DFT results

[DD-r²SCANH] MgO₈Si₂Zn₃ (space group Imm2, #44), neutral antisite Si on the Zn sublattice (4-fold site), 28-atom cell: calculated highest occupied to lowest unoccupied eigenvalue gap = 3.100 eV
[DFT (r2SCAN)] IrMoV₁₄ (space group P4/mmm, #123), neutral vanadium-site vacancy (site 5 of 5), 32-atom cell: DOS near E_F (about ±0.4 eV) = 1.238 states/eV per atom
[DFT (r2SCAN)] PtNi2CuAl4 (space group Pmmm), neutral Cu-on-Al antisite, 32-atom cell, from the pure elements: energy of formation = 0.93 eV
[PBEsol+D3(BJ)] BaSnBi2, (001) film, about 9 Å thick (on the ordered crystal's own axes), with Sb for the outermost Bi: E_vac − E_F = 3.66 eV
[BEEF-vdW] Sb2Se3 (space group C2/m): modulus of rigidity (Hill average) = 11.21 GPa, isotropic Young's modulus in the Voigt–Reuss–Hill (VRH) scheme = 27.54 GPa, VRH Poisson's ratio = 0.229
[rMS-RPBEl] CuF₃, neutral F-site vacancy in a sheet, 32-atom cell (remark: doubtful): ionisation energy = 8.65 eV
[DFT (PBEsol)] NbRh (space group P4/mmm, #123), substitutional Mo impurity at the Rh site, 1 in 16 (remark: doubtful): substitution energy E_sub = 1.70 eV
[DFT-LDA] Au₂Cu, (001) film, about 11 Å thick, with Zn for the outermost Au: E_vac − E_F = 4.06 eV
[hybrid DFT (HSE06)] Zn2SiO4 (space group I-42d), Ge substituting for Zn, 1 in 8 (remark: doubtful: it includes the strain energy of another functional's geometry): substitution energy E_sub = 2.66 eV
[PET-OMAD-S (machine-learned potential)] Ir7Zn (space group Fm-3m), neutral Zn-on-Ir antisite (next to 12 Ir), 32-atom cell, Ir-rich: energy of formation = 0.69 eV
[PET-OMat-S (machine-learned potential)] Bi₅Sb₃Sc₁₀Te₂ (space group Amm2, #38): modulus of rigidity (Hill average) = 29.56 GPa, isotropic Young's modulus in the Voigt–Reuss–Hill (VRH) scheme = 76.10 GPa, maximum phonon frequency at Γ (simulation cell) = 198.3 cm^-1, energy relative to the composition-weighted average of Sc₅Bi₄Te and Sc₅Sb₄Te in their I4/mmm forms = 2.065 meV per atom, VRH Poisson's ratio = 0.287, polycrystalline longitudinal sound velocity = 3.869 km s⁻¹
[DFT (PBEsol)] Fe₂Ni₇ (space group P3̄1m, #162): DOS near E_F (about ±0.2 eV) = 0.969 states/eV per atom, near-E_F spin polarization = -66.61 %, modulus of rigidity (Hill average) = 101.2 GPa, isotropic Young's modulus in the Voigt–Reuss–Hill (VRH) scheme = 263.5 GPa, highest spin moment of any atom = 2.615 Bohr magnetons, VRH Poisson's ratio = 0.301
[hybrid DFT (HSE06)] Fe₂PdPt(1 1 0) slab (space group P4/mmm, #123), 3.8 Å film (remark: doubtful: it includes the strain energy of another functional's geometry): γ_surf = 1.81 J/m²
[r²SCAN+D3(BJ)] Cu₂O₅Y₂(1 0 0) slab (space group C2/m, #12), 5.7 Å film: DOS near E_F (about ±0.2 eV) = 0.295 states/eV per atom
[optB88-vdW] CdMgO₆Zn₄ (space group P3, #143), substitutional Al impurity at the Zn site (site 1 of 2), 1 in 12 (remark: doubtful: it includes the strain energy of another functional's geometry): substitution energy E_sub = -3.33 eV
[DFT (PBEsol)] Al₂As₃Ga (space group P3m1, #156), neutral Al-site vacancy (site 2 of 2), 24-atom cell: average outward breathing displacement of the defect's nearest neighbours = -0.223 Å, maximum atomic displacement in the host lattice = 0.315 Å
[HSE12] VPt3Se5Te3 (space group P3m1), In substituting for Pt (site 3 of 3), 1 in 9: net magnetic moment of the simulation cell (spin only) = 4.133 Bohr magnetons, highest spin moment of any atom = 1.963 Bohr magnetons
[hybrid DFT (HSE06)] Au(0001) slab (space group R3̄m, #166), 21.4 Å film: calculated E_gap = 0.00 eV; vs experiment: bulk Au (Fm-3m): band gap = 0 eV (a metal, no gap)
[DFT (PBEsol)] CrHf₂Si₂ (space group P4/mbm, #127), neutral Hf-site vacancy, 30-atom cell: average outward breathing displacement of the defect's nearest neighbours = -0.045 Å, maximum atomic displacement in the host lattice = 0.238 Å
[r²SCAN+D3(BJ)-ATM] AgGeInSe₄ (space group I4̄, #82), neutral Ag-site vacancy, 35-atom cell, from the pure elements: energy of formation = 1.30 eV
[PBEsol+DMFT] Fe₅Hf (space group F4̄3m, #216), substitutional Al impurity at the Fe site (16-fold site), 1 in 20: maximum long-time d-shell magnetic moment in the paramagnetic phase = 2.451 Bohr magnetons, largest instantaneous d-shell moment m_inst = 2.713 Bohr magnetons
[WC] SnBiSe3 (space group P21/m), (010) surface, 8.1 Å film: ionisation energy = 4.78 eV
[DFT (r2SCAN)] ErGe₂Mn₂(1 0 0) slab (space group I4/mmm, #139), 3.9 Å film: total magnetic moment per atom = 2.20 μB/atom
[HISS] Pb₃S₂Se(1 0 0) slab (space group Immm, #71), 8.4 Å film: ionisation energy = 5.23 eV